DFT results

[PBEsol ΔSCF on r2SCAN+rVV10 geometries] pristine (0001) facet of β-phase Si3N4, N atom (bonded to 2 C and Ta, and to Si of the surface; one of 2 alike) of intact adsorbed Ta(NtBu)(NEt2)3, areal coverage of 0.67 per square nanometer (remark: not checked against measurements; the surface is metastable, as it has a lower form): N 1s XPS binding-energy shift relative to the N with 2 C neighbours and one Ta neighbour in gas-phase Ta(NtBu)(NEt2)3 = 1.97 eV
[r2SCAN ΔSCF on r2SCAN+rVV10 geometries] ruthenium (0001) bearing a complete H adlayer in the fcc positions, N atom (in C8H23N2Si; bonded to 2 C and Si) of reacted SiH2(NEt2)2 (turned into C8H23N2Si (with H from the slab, on Ru)), areal coverage of 0.63 per square nanometer (remark: not checked against measurements; other products may be lower): core-level N 1s binding-energy shift (relative to N bonded to 2 C and Si in gaseous SiH2(NEt2)2, after adding the adsorbate-free surface's work function) = 0.00 eV, initial-state part of the N 1s shift (relative to N bonded to 2 C and Si in gaseous SiH2(NEt2)2, after adding the adsorbate-free surface's work function) = 1.82 eV, final-state (screening) part of the N 1s shift (relative to N bonded to 2 C and Si in gaseous SiH2(NEt2)2, after adding the adsorbate-free surface's work function) = -1.82 eV
[HSE06 ΔSCF on r2SCAN geometries] BN (space group F-43m), Be on B's site next to Be on B's site, charge 0, atom: N with 3 B at 1.52 to 1.54 Å and 1 Be at 1.62 Å, 1.6 Å from the defect (remark: such values missed their lab check; the ground state's spin is unsure; less sure, as charge may have moved towards the hole): N 1s BE shift vs. pristine crystal = -1.18 eV
[r2SCAN ΔSCF on r2SCAN+rVV10 geometries] unpassivated germanium (100) in the p(2×2) tilted-dimer structure, N atom (in C6H18HfN3; bonded to 2 C and Hf) of the adsorbed product of the step Hf(NMe2)3* → Hf(NMe2)2* + NMe2* (earlier: Hf(NMe2)4 dissociates at its bond to NMe2), areal coverage of 0.78 per square nanometer (remark: not checked against measurements; the product may have lower forms; less sure, as electrons probably drifted into a level that the hole pulls down): N 1s core-electron binding energy shift (ΔCEBE) relative to N coordinated by 2 C and one Hf in the free TDMAH molecule = 0.53 eV, final-state contribution to the N 1s binding energy shift relative to N bonded to 2 C and Hf in gas-phase Hf(NMe2)4 = -1.81 eV
[HSE06 ΔSCF on r2SCAN+rVV10 geometries] hydroxylated m-HfO2(001) at a bridging OH coverage of 7.6 nm⁻², N atom (in C11H24N3Zr; bonded to 2 C and Zr) of reacted ZrCp(NMe2)3 (turned into C11H24N3Zr (with H from the slab, on Hf and O)), areal coverage of 0.95 per square nanometer (remark: not checked against measurements; other products may be lower): N 1s core-level binding-energy shift relative to N bonded to 2 C and Zr in gaseous ZrCp(NMe2)3, averaged over 3 such atoms = -0.16 eV
[HSE06 ΔSCF on r2SCAN geometries] alpha-alumina (space group R-3c), N_O-Cu_i complex, charge 0, atom: N with 4 Al at 1.85 to 1.97 Å and 1 Cu at 1.92 Å, part of the defect (remark: such values missed their lab check): N 1s core-level binding energy shift relative to substitutional N on the O site in charge state -1 = 1.16 eV
[HSE06 ΔSCF on r2SCAN+rVV10 geometries] α-cristobalite SiO2(101) with 2.4 OSiMe3 and 2.4 OH per nm², N atom (in a molecule with no bond to the surface; bonded to 2 C and Hf; one of 4 alike) of intact adsorbed Hf(NEtMe)4, coverage 0.61 per nm² (remark: not checked against measurements; one of several forms of this termination): N 1s core-level shift relative to N bonded to 2 C and one Hf in gas-phase Hf(NEtMe)4 = -0.67 eV
[HSE06 ΔSCF] SiO2 on polar-face GaN, N atom (bonded to 4 Ga at 1.96 to 2.00 Å; 2.9 Å from the defect's centre; 1.6 Å into the GaN from the interface at the Ga face (0001) of GaN) at an N vacancy (charge -1; 3.9 Å into the GaN from the interface at the Ga face (0001) of GaN) in a stack (remark: atoms' shifts narrowly missed their lab check; one small model of the interface): N 1s core-level shift relative to the mean binding energy inside defect-free GaN = -0.60 eV